{"compound": "single O₂ molecule on suspended single-layer h-BN containing a one-ring, six-atom vacancy with 6 singly H-terminated edge atoms", "method": "r²SCAN+rVV10", "remark": "r2SCAN+rVV10 missed its lab check on the few such cases measured; the molecule can also react with the sheet", "energy at the top of the permeation barrier, measured from the gas-phase level [eV]": 1.03, "physical adsorption energy (negative = energetically favorable) [eV]": -0.124, "activation energy for permeation from the physisorbed state [eV]": 1.15}
{"compound": "single Cl₂ molecule on freestanding graphene with a pore formed by removing one six-carbon ring and substituting O for the 6 edge atoms", "method": "RPBE-D3(0) on r²SCAN+rVV10 geometries", "remark": "r2SCAN+rVV10 missed its lab check on the few such cases measured; partly strain, at r2SCAN+rVV10's lattice constant", "energy at the top of the permeation barrier, measured from the gas-phase level [eV]": 0.71, "activation energy for permeation from the physisorbed state [eV]": 0.91, "energy barrier from the in-pore well to the highest point of the permeation path [eV]": 0.245}
{"compound": "one N2 molecule on free-standing monolayer 1H-MoS2 with one Mo vacancy", "method": "rev-vdW-DF2 on r²SCAN+rVV10 geometries", "remark": "r2SCAN+rVV10 missed its lab check on the few such cases measured; the gas bonds to the opening on its way, and may stay there; partly strain, at r2SCAN+rVV10's lattice constant", "energy at the top of the permeation barrier, measured from the gas-phase level [eV]": 3.19, "activation energy for permeation from the physisorbed state [eV]": 3.28}
{"compound": "one He atom on freestanding N-doped porous graphene (one C₆ ring removed, N substituting for the 6 rim atoms)", "method": "HSE06-D3(BJ) on r²SCAN+rVV10 geometries", "remark": "r2SCAN+rVV10 missed its lab check on the few such cases measured; partly strain, at r2SCAN+rVV10's lattice constant", "energy at the top of the permeation barrier, measured from the gas-phase level [eV]": 0.051, "activation energy for permeation from the physisorbed state [eV]": 0.081}
{"compound": "one Xe atom on free-standing monolayer h-BN with a four-atom hole (one N and its three neighbours) whose 6 rim atoms are replaced by O", "method": "HSE06-D3(BJ) on r²SCAN+rVV10 geometries", "remark": "r2SCAN+rVV10 missed its lab check on the few such cases measured; partly strain, at r2SCAN+rVV10's lattice constant", "energy at the top of the permeation barrier, measured from the gas-phase level [eV]": 3.20, "activation energy for permeation from the physisorbed state [eV]": 3.41}
{"compound": "one Ar atom on freestanding N-doped porous graphene (one C₆ ring removed, N substituting for the 6 rim atoms)", "method": "r²SCAN+rVV10", "remark": "r2SCAN+rVV10 missed its lab check on the few such cases measured", "energy at the top of the permeation barrier, measured from the gas-phase level [eV]": 0.66, "physical adsorption energy (negative = energetically favorable) [eV]": -0.152, "activation energy for permeation from the physisorbed state [eV]": 0.81}
{"compound": "one CO2 molecule on free-standing pristine hexagonal bilayer SiO2", "method": "RPBE-D3(0) on r²SCAN+rVV10 geometries", "remark": "r2SCAN+rVV10 missed its lab check on the few such cases measured; partly strain, at r2SCAN+rVV10's lattice constant", "energy at the top of the permeation barrier, measured from the gas-phase level [eV]": 0.95, "activation energy for permeation from the physisorbed state [eV]": 1.10, "energy barrier from the in-pore well to the highest point of the permeation path [eV]": 0.55}